DFT results

GGA-PBEsol gives Hf substituting for V in VPt7Ge2 (I4/mmm) (1 in 5) a substitution energy of -2.55 eV.
vdW-DF2 predicts that a substitutional Bi impurity at the In site in D019 InTi3 (P63/mmc) (1/6 substitution) (remark: doubtful: it includes the strain energy of another functional's geometry) has a substitution energy of 0.34 eV.
HSE06 gives Ni substituting for Co in Ta2CrCo3 (R-3m) (1 in 12) a substitution energy of -0.33 eV.
PET-OMat-S (machine-learned potential) gives Co substituting for Ir in BaIr2RhGa4 (R-3m) (1 in 8) a substitution energy of 0.79 eV.
r2SCAN+D4 predicts that a substitutional Cl impurity at the S site (site 5 of 6) in ordered ZnS0.75Te0.25 (Cm) (1/12 substitution) has a substitution energy of 1.80 eV.
BEEF-vdW predicts that a substitutional Pb impurity at the Al site (11-fold site) in Al5PtMg (P4/mmm) (1/20 substitution) (remark: doubtful: it includes the strain energy of another functional's geometry) has a substitution energy of 1.49 eV.
WC predicts that a substitutional Cd impurity at the Cu site in Cu2CaO4 (Pmna) (1/8 substitution) (remark: doubtful: it includes the strain energy of another functional's geometry) has a substitution energy of 0.38 eV.
OFR2 predicts that Bi substituting for Sn (site 2 of 2) in CaLaRu2Sn2 (P4mm) (1 in 8) (remark: doubtful: it includes the strain energy of another functional's geometry) has a substitution energy of 0.29 eV.
rMS-RPBEl predicts that Ge substituting for Ga (site 2 of 3) in Y2Pt3PdGa4 (C222) (1 in 12) (remark: doubtful: it includes the strain energy of another functional's geometry) has a substitution energy of 0.11 eV.
r²SCAN gives a substitutional Bi impurity at the Mg site in B4 MgSe (1/24 substitution) a substitution energy of 3.98 eV.
GGA-PBEsol predicts that a substitutional As impurity at the Se site in Zn3Se2Te (Imm2) (1/10 substitution) has a substitution energy of 1.79 eV.
N12 predicts that a substitutional Cl impurity at the Se site in RhLa2Se (R-3m) (1/7 substitution) (remark: doubtful: it includes the strain energy of another functional's geometry) has a substitution energy of -0.01 eV.
HSE06 gives a substitutional Hg impurity at the Zn site in InZnAuSc (F-43m) (1/8 substitution) (remark: doubtful: it includes the strain energy of another functional's geometry) a substitution energy of 0.11 eV.
r²SCAN predicts that a substitutional Sr impurity at the Rb site in Rb2TeO2F4 (I4/m) (1/8 substitution) has a substitution energy of -1.16 eV.
vdW-DF-cx predicts that a substitutional Ga impurity at the Zn site in ordered Cd0.5Zn0.5O (I-42d) (1/8 substitution) (remark: doubtful: it includes the strain energy of another functional's geometry) has a substitution energy of -1.06 eV.
r2SCAN-L predicts that a substitutional W impurity at the Ta site in rhombohedral double perovskite TaBiBa2O6 (1/4 substitution) (remark: doubtful: it includes the strain energy of another functional's geometry) has a substitution energy of 3.58 eV.
HSE06 gives a substitutional Se impurity at the S site (6-fold site) in Mg2BaS3 (Immm) (1/27 substitution) a substitution energy of 0.25 eV.
HSE06 gives a substitutional Si impurity at the Ga site in Ga2V3C (P4132) (1/8 substitution) (remark: doubtful: it includes the strain energy of another functional's geometry) a substitution energy of -0.01 eV.
r²SCAN predicts that a substitutional Se impurity at the Te site in Co2La5Te (Fmmm) (1/4 substitution) has a substitution energy of -0.35 eV.
r²SCAN predicts that a substitutional P impurity at the Se site in NbCu3SeTe3 (R3m) (1/4 substitution) has a substitution energy of 1.42 eV.
r²SCAN predicts that a substitutional Ni impurity at the Ta site in TaSi2 (P3212) (1/9 substitution) has a substitution energy of 2.52 eV.
r²SCAN predicts that a substitutional Ag impurity at the Pt site in PtFe3 (R-3m) (1/8 substitution) has a substitution energy of 1.82 eV.
vdW-DF-cx gives a substitutional Ag impurity at the Al site in gamma-AlTi (P4/mmm) (1/16 substitution) (remark: doubtful: it includes the strain energy of another functional's geometry) a substitution energy of 0.77 eV.
optPBE-vdW gives a substitutional Ba impurity at the Cs site (5-fold site) in MnCs3O3 (P1) (1/12 substitution) (remark: doubtful: it includes the strain energy of another functional's geometry) a substitution energy of -0.72 eV.
N12 gives a substitutional Ca impurity at the Sr site in Al4SrO7 (C2/c) (1/4 substitution) (remark: doubtful: it includes the strain energy of another functional's geometry) a substitution energy of 0.13 eV.
GGA-PBEsol predicts that a substitutional Au impurity at the Ag site (4-fold site) in Al4ZnAg3Sr2 (C222) (1/9 substitution) has a substitution energy of -0.91 eV.
r²SCAN gives Li substituting for Mg in ScGaMgO4 (R3m) (1 in 4) a substitution energy of 4.17 eV.
LDA gives a substitutional In impurity at the Mg site (next to 8 Pt and 4 Zn) in ordered Mg0.75Zn0.25Pt (C2/m) (1/12 substitution) (remark: doubtful: it includes the strain energy of another functional's geometry) a substitution energy of 0.95 eV.
r²SCAN predicts that S substituting for O (4-fold site) in La4Ti3O12 (R-3) (1 in 24) has a substitution energy of 3.65 eV.
PET-OMat-S (machine-learned potential) gives a substitutional vanadium impurity at the Ta site in Pt2TaSe6 (P-3m1) (1/4 substitution) (remark: doubtful: it includes the strain energy of another functional's geometry) a substitution energy of 0.05 eV.
PBEsol+D3(BJ) predicts that Zn substituting for Cd in Na2CdSTe (P3m1) (1 in 9) (remark: doubtful: it includes the strain energy of another functional's geometry) has a substitution energy of 0.11 eV.
GGA-PBEsol gives a substitutional Te impurity at the As site in rock-salt InAs (1/16 substitution) a substitution energy of -0.42 eV.